CSi2 (P2/m); LDA; density of states N(E) averaged over approximately E_F ± 0.4 eV 0.171 states/eV per atom
BaZnOS (P6_3mc); r²SCAN; calculated E_g^dir 2.883 eV
TiMoGeC3 (P3m1); GGA-PBEsol (remark: without LO-TO splitting); highest phonon wavenumber at q = 0 (without LO–TO splitting) 784 cm-1
CsCdHgGaSe4 (C2); LDA; effective mass of electrons 0.17 mₑ
IrRh2Al3 (Cmmm); r²SCAN; formation energy from the elements -1.13 eV atom⁻¹
ScZrRh6 (P4/mmm); PET-OMat-S (machine-learned potential); cell volume per atom 15.3 Å³/atom
BeC2 (P4_2/mnm); LDA; cell volume per atom 9.0 Å³/atom
quaternary Heusler CrFeCoGe; HISS (remark: doubtful); cell volume per atom 13.4 Å³/atom
CaSr2Sb2 (P-3m1); LDA (remark: doubtful: the gap is so narrow that the bands may be inverted); directional harmonic mean hole mass ⟨1/m_h*⟩⁻¹ 0.246 mₑ
YGaOSe2 (P4/nmm); MACE-MPA-0 (machine-learned potential); formation energy from the elements -1.80 eV atom⁻¹
YAuSi (P-62m); OFR2; density of states N(E) averaged over approximately E_F ± 0.2 eV 0.172 states/eV per atom
Ti4Te3Se (C2); optB86b-vdW (remark: doubtful: it includes the strain energy of another functional's geometry); formation energy from the elements -0.77 eV atom⁻¹
CuGePS (R3m); HISS; calculated band gap E_g 1.02 eV
MgCoNi2C (P4/mmm); r²SCAN; density of states N(E) averaged over approximately E_F ± 0.2 eV 0.631 states/eV per atom; ħω_p (directional average) 3.265 eV; in-plane Drude plasma frequency 2.970 eV; intraband plasma energy for polarisation parallel to the c axis 3.785 eV; (ρλ)_avg over directions 13.34 10⁻¹⁶ Ω m²; ρλ figure of merit for basal-plane transport 17.07 10⁻¹⁶ Ω m²
In2HfN2 (R-3m); BEEF-vdW; effective mass of electrons 0.67 mₑ
YSeI (Pmmn), biaxially strained by -2% in the (001) plane; MACE-MPA-0+D3(BJ) (machine-learned potential); cell volume per atom 34.1 Å³/atom
GaZrCN (R3m); r²SCAN; cell volume per atom 13.2 Å³/atom
CaMg6In2 (P4/mmm); HSE; bulk modulus B 37 GPa
IrPdZnGa (F-43m); GGA-PBEsol; lowest q = 0 optical phonon frequency ν_opt (minus sign if imaginary) 134.2 cm-1
Al4NP3 (Amm2); r2SCAN0; calculated band gap E_g 1.40 eV
Ba5AsP7 (Cm); GGA-PBEsol; cell volume per atom 29.1 Å³/atom
CuGePTe (R3m); r2SCAN+D3(BJ)-ATM; cell volume per atom 22.8 Å³/atom
SrZn2GaSi (I4mm); OFR2 (remark: doubtful: it includes the strain energy of another functional's geometry); formation energy from the elements -0.39 eV atom⁻¹
PdSi2P3 (Imm2), keeping the NiSi2P3 lattice; optPBE-vdW; density of states N(E) averaged over approximately E_F ± 0.2 eV 0.131 states/eV per atom
K2TiH5 (P4/mmm), keeping the K2CrH5 lattice; GGA-PBEsol; density of states N(E) averaged over approximately E_F ± 0.4 eV 0.473 states/eV per atom; Γ-point frequency of the computational cell's topmost phonon branch 2214 cm-1
MgZr3N (Pmmm), at 8 gigapascals; HSE (remark: without LO-TO splitting); highest phonon wavenumber at q = 0 (without LO–TO splitting) 627 cm-1
Ti8Fe2ZnCd (I4/mmm); vdW-DF-C09; cell volume per atom 15.2 Å³/atom
Ca2SiO4 (C2/c); r²SCAN; crystallographic density D_x 3.030 g cm⁻³; mean distance to the closest neighbouring atom 1.827 Å; unit cell dimension a 5.763 Å; cell length b 10.99 Å; unit cell dimension c 6.563 Å; conventional unit cell angle β 114.7 degrees [experimental value: Ca2SiO4 (phase not stated): density 2.97 g/cm³ (293 K, approximate)]
Pb2CdI6 (P-31m), biaxially strained by -1.5% in the (0001) plane; LDA; cell volume per atom 37.2 Å³/atom
corundum-type V2O3, biaxially strained by -2.4% in the (10-10) plane; HSE; net spin moment 0.80 Bohr magnetons per atom
Al2SbAs (P4/mmm); GGA-PBEsol (remark: doubtful: the cell and its end members may not have kept one structure); AlAs–AlSb mixing energy (Fm-3m endmembers as reference) 65.23 meV atom⁻¹
Be2Ge2BiSb3 (C2); rev-vdW-DF2 (remark: doubtful: it includes the strain energy of another functional's geometry); formation energy from the elements 0.11 eV atom⁻¹